[HSE06] tetragonal HfO4Si (#141), (Si_Hf–V_Hf) defect complex, charge -1, spin 1/2, about C1 symmetry, nucleus: Hf with 8 O at 2.08 to 2.30 Å, 4.24 Å from the atom with the most spin (remark: the isotropic part lacks core polarization): ¹⁷⁷Hf Fermi contact hyperfine interaction = -1.36 MHz, ¹⁷⁷Hf anisotropic hyperfine parameter b (A∥ = a + 2b) = 0.13 MHz
[binary-encounter-Bethe (BEB) theory on G0W0 levels//ωB97X-D3(BJ)] gaseous Ru(O)H2, name: dihydridooxoruthenium (remark: not checked against measurements): total electron-impact ionization cross section at the peak = 8.38 Å², electron ionization (EI) cross-section peak energy = 80 eV
[HSE06-D3(BJ)//r²SCAN+rVV10] otherwise unpassivated Al0.5Ga0.5N(10-10) surface, reaction CH3* + H* → CH4(g) (recombinative desorption) at two bonded surface atoms (Ga-CH3 and N-H), 1.27 nm² cell (remark: r2SCAN+rVV10 missed its lab check on barriers; one random arrangement of the alloy): energy barrier = 2.42 eV, ΔE‡_rev (adsorbed products) = 1.01 eV
[ωB97X-D3(BJ)] gaseous Hf(OMe)4(py)⁻, doublet, anion of: tetramethoxo(pyridine)hafnium: zero-point vibrational energy (ZPVE) = 6.866 eV